Compound  Space group  Case  Theory  Remark  Result
YGaI4  C2/m  neutral I vacancy (next to 2 Ga and 1 Y), 36-atom cell  r2SCAN+rVV10  -  calculated largest gap near E_F 1.526 eV; calculated ε(lowest unoccupied) − ε(highest occupied) 0.000 eV
SnSr2Se4  Ama2  P substitutional on Se (P_Se) (4-fold site), 1 in 16  r²SCAN  -  calculated largest gap near E_F 1.194 eV; calculated ε(lowest unoccupied) − ε(highest occupied) 0.602 eV
ordered MgSn0.5Si0.5N2  P2221  neutral Si vacancy (V_Si), 32-atom cell  GGA-PBEsol  doubtful: two programs disagree under PBEsol  calculated largest gap near E_F 0.526 eV
Ge2Bi2STe4  R3m  neutral S-on-Te antisite (next to 3 Bi), 36-atom cell  LDA  -  calculated largest gap near E_F 0.362 eV; calculated ε(lowest unoccupied) − ε(highest occupied) 0.362 eV